Simulation summary

## Cu (space group Fm-3m, No. 225), cleavage along a (100) plane doped with Ni at Cu sites, nickel sheet concentration 3.92/nm², equivalent to 1 in every 4 primitive planar cells, neutral supercell, to be split at an interlayer distance of 1.79 Å, Ni in the still intact crystal
DFT-r2SCAN results
remark: estimated from the stress that remains
length increase ΔL perpendicular to the sheet: -0.07 Å